DFT results

According to MACE-MPA-0 (machine-learned potential), orthorhombic lanthanum orthoferrite (Imma, No. 74) has an energy relative to the Pm$\bar{3}$m phase of -93.11 meV/atom.
According to r2SCAN, orthorhombic ordered Hf$_{0.25}$Ti$_{0.75}$O$_2$ (Pmmm, No. 47) (uniaxial strain ∥ [010]: +1.6%) has a longest Ti bond length in the first coordination shell of 2.044 Å and an average strain perpendicular to the loading direction of -0.224 %.
According to MACE-MPA-0 (machine-learned potential), trigonal InScAl$_4$N$_6$ (P3m1, No. 156) has a cell volume per atom of 12 Å³/atom.
At the SevenNet-0+D3(BJ) (machine-learned potential) level, tetragonal Al$_2$AsBi (P$\bar{4}$m2, No. 115) shows a cell volume per atom of 27 Å³/atom.
According to r²SCAN+D3(BJ), B1 rubidium bromide (-3% [001] uniaxial strain, lateral dimensions fixed) has a harmonic mean of the directional hole effective masses of 1.316 m₀, an E$_{strain}$ of 5.255 meV/atom and a uniaxial stress (tension positive) of -1.447 GPa.
At the PBEsol level, TiSi2C3 (P3m1) (-1.5% biaxial strain in the (0001) plane) shows a cell volume per atom of 11 Å³/atom.
At the PBE0@PBE level, monoclinic YInGa$_4$Al$_2$N$_8$ (Pm, No. 6) (uniaxial strain ∥ [100]: +1.2%) shows a calculated minimum direct band gap of 3.262 eV.
According to RPBE, tetragonal HfWO$_5$ (I4mm, No. 107) has a calculated minimum direct band gap of 1.605 eV.
According to PBEsol, cubic Ag$_2$HgGe (F$\bar{4}$3m, No. 216) (at the lattice parameters of Ag$_2$HgSn) has a mean distance to the closest neighbouring atom of 2.973 Å and a mean Ge-site bond distance (CN = 8) of 2.973 Å.
At the rev-vdW-DF2 level, monoclinic NbWAsP$_3$ (Cm, No. 8) (+2.4% biaxial strain in (001), no Poisson relaxation) shows a density of states within about 0.2 eV of the Fermi energy of 0.479 states/eV per atom, an E$_{strain}$ of 19.83 meV/atom and an average in-plane stress (tensile positive) of 7.500 GPa.
According to PBE, a 2D slab of ordered W$_{0.5}$Mo$_{0.5}$Te$_2$ has a mean in-plane stiffness (2D Young's modulus) of 82.04 N/m.
According to PBE, a 2D slab of Sn$_2$GeSe$_6$ (under an in-plane biaxial strain of +3%) has an E$_{vac}$ − E$_{VBM}$ of 6.4 eV.